Simulation summary

1. CaBiVO5 [Pbca], (011) surface, ending in O over O, CaV, O, O and BiO2: DFT-r2SCAN surface energy σ 0.8 J/m^2
2. (0001) IrGe₄ surface [P3₁21], outermost layer half a layer of Ge, subsurface Ge: DFT-r2SCAN surface energy σ 1.3 J/m^2
3. Mn2CrSbO6 [P21/c], (001) surface, ending in half a plane of Mn2O2 over 2 O: r2SCAN+U surface energy σ 1.4 J/m^2
4. (001) Ga₄Sb₃As surface [I4̄2m], outermost layer half a layer of Sb, subsurface 2 Ga: r2SCAN+rVV10 surface energy σ 0.9 J/m^2
5. MnInCr4S8 [F-43m], (110) surface, ending in half a plane of S over Cr, half a plane of S and MnInCr2S4: DFT-r2SCAN surface energy σ 0.9 J/m^2
6. (001) YRh₂Si₂ surface [I4/mmm], outermost layer half a layer of Y, subsurface Si: DFT-r2SCAN surface energy σ 1.8 J/m^2
7. (111) CsCl-type FeRh surface, outermost layer half a layer of Fe, subsurface Rh: DFT-r2SCAN surface energy σ 2.4 J/m^2
8. (001) Sc₄C₂As surface [Cmcm], outermost layer half a layer of ScAs, subsurface Sc: DFT-r2SCAN surface energy σ 1.4 J/m^2
9. (001) Mn(SeO₃)₂ surface [P2₁/c], outermost layer half a layer of Mn, subsurface O: r2SCAN+U surface energy σ 0.8 J/m^2
10. (001) La₂ScAlS₆ surface [P2₁/c], outermost layer half a layer of La₂S₂, subsurface 2 S, ScAl, 2 S and La₂S₂: DFT-r2SCAN surface energy σ 1.0 J/m^2
11. (100) YNiSb surface [F4̄3m], outermost layer half a layer of Ni, subsurface YSb: DFT-r2SCAN surface energy σ 1.3 J/m^2
12. Sr3Cd8Ge4 [I4/mmm], (101) surface, ending in half a plane of Sr over Cd and Cd: DFT-r2SCAN surface energy σ 0.8 J/m^2
13. (010) Fe₈Al₂Si surface [C2/m], outermost layer Fe₈Al₂Si, subsurface Fe₈Al₂Si: DFT-r2SCAN surface energy σ 2.1 J/m^2
14. (012) CoNi₃ surface [Pmmm], outermost layer CoNi₃, subsurface CoNi₃: DFT-r2SCAN surface energy σ 2.2 J/m^2
15. Ce2N2Se [P-3m1], (01-11) surface, ending in N over Ce: DFT-r2SCAN surface energy σ 0.7 J/m^2
16. (100) CuAl2-type FeGe₂ surface, outermost layer Ge, subsurface Fe: DFT-r2SCAN surface energy σ 1.4 J/m^2
17. V6SiSb [Pm-3], (110) surface, ending in half a plane of V over V: DFT-r2SCAN surface energy σ 2.5 J/m^2
18. (110) FeCoSn₄ surface [I422], outermost layer half a layer of Sn, subsurface Sn and FeCo: DFT-r2SCAN surface energy σ 0.7 J/m^2
19. (011̄8) SiAsSe₃ surface [R3̄], outermost layer Se, subsurface Se, As (out of SiAs), Si (out of SiAs), Se, Se and Se: r2SCAN+rVV10 surface energy σ 0.3 J/m^2
20. (100) KSn(C₂O₄)F surface [P2₁/c], outermost layer Sn, subsurface O: r2SCAN+rVV10 surface energy σ 0.2 J/m^2
21. CoIr [I41/amd], (001) surface, ending in CoIr over CoIr: DFT-r2SCAN surface energy σ 2.8 J/m^2
22. (100) YNiSn surface [Pnma], outermost layer Y, subsurface NiSn: DFT-r2SCAN surface energy σ 1.4 J/m^2
23. Sr3MgGe2 [Ibam], (011) surface, ending in Ge over Sr: DFT-r2SCAN surface energy σ 0.6 J/m^2
24. (110) Mg₂(BO₃)F surface [Pnma], outermost layer half a layer of O₂F₂, subsurface Mg: DFT-r2SCAN surface energy σ 1.1 J/m^2